Formula  Space group  Case  Theory  Remark  Result
alpha-quartz SiO2  P3_221, trigonal  Si-site C next to an interstitial H atom, most stable geometry for each charge state  HSE06  not checked against measurements  (1+/1-) level relative to the valence band maximum 4.91 eV; pressure coefficient of ε(+1/-1) − EV 50 meV/GPa; pressure coefficient of the depth of the (+1/-1) charge transition level below the conduction band edge 55 meV/GPa
amorphous InGaZnO4 of low density (5.24 g/cm³)  -  O atom (bonded to 1 In, 1 Ga and 2 Zn; to 2 In and 2 Zn without the defect; 2.28 Å from the defect) at an O vacancy holding one H (charge -1; as H on metal; the missing O was bonded to 2 Ga and 1 Zn; nearest metals Zn at 1.5 Å, Ga at 1.7 Å, Ga at 2.1 Å, In at 3.3 Å and In at 3.8 Å)  HSE06 on r²SCAN geometries  such values missed their lab check; a learned potential made the glass; metals trap two of the electrons, and in HSE06 such forms are almost never as stable as charge +1; the sign means little, as η is near 1  nuclear quadrupole coupling constant C_Q of ¹⁷O 2.60 MHz
orthorhombic Ni2Si  Pnma, orthorhombic  Ni-site Co, Ni (4c), 1NN: Si, 2.32 Å  r²SCAN  not checked against measurements  formation energy relative to the most stable Co site in the extreme Ni-rich limit, where a native defect has zero formation energy 0.28 eV; formation energy relative to the most stable Co site in the extreme Si-rich limit, where a native defect has zero formation energy 0.09 eV; formation energy above that of the most favorable Co site, for chemical potentials at the middle of their allowed range 0.09 eV
hexagonal BaCuBi  P6_3/mmc, hexagonal  structure optimized with r2SCAN  PBEsol + Boltzmann transport with a constant mean free path  the same calculation in r2SCAN missed its lab check; without dispersion, so weakly bound layers or chains may lie too far apart; its Fermi surface is small, so slight doping could change this greatly; it has a gap, or nearly one, in some functional, so may be no metal; so anisotropic that a polycrystal's value can lie far from the mean  low-field Hall coefficient R0 for H ∥ a at T = 295 K -103 ×10⁻¹⁰ m³/C; RH (ordinary, B → 0, B ∥ c, T = 295 K, negative if electron-like) 19.5 ×10⁻¹⁰ m³/C; directionally averaged low-field Hall coefficient R0 at T = 295 K -62.0 ×10⁻¹⁰ m³/C
isolated Ru adatom on Co(0001) whose top layer contains Pt at a fraction of 1/4  -  -  RPBE  the same calculation in r2SCAN+rVV10 missed its lab check on metal adatoms; the added element's arrangement is assumed  adatom adsorption energy E_ads (gas-phase atom as zero, negative if bound) -4.143 eV
electron ionization of gaseous BH2(OH2) with neutral loss of BH2 to leave H2O⁺ and 2 free electrons  -  -  r²SCAN-D4//ωB97X-D3(BJ)  not checked against measurements; the neutral has a lower form  0 K thermochemical limit for the reaction 13.02 eV
surface-bound CH2NH on (001)-oriented, Mo/N-terminated beta-phase Mo2N  -  -  optB88-vdW//rev-vdW-DF2  the same calculation in rev-vdW-DF2 missed its lab check on binding energies  harmonic ΔG_ads at 200 °C, 10 Pa -1.15 eV; harmonic ΔG_ads at 300 °C, 10 Pa -0.87 eV; harmonic ΔG_ads at 400 °C, 10 Pa -0.60 eV
non-crystalline In–Ga–Zn oxide with [In]:[Ga]:[Zn] = 2:1:1  -  O atom (bonded to 3 In and 1 Ga at 2.06 to 2.28 Å), pristine structure from quench run 1  r²SCAN  such values missed their lab check; a learned potential made the glass  nuclear quadrupole coupling constant C_Q of ¹⁷O -1.90 MHz; quadrupole asymmetry parameter η 0.75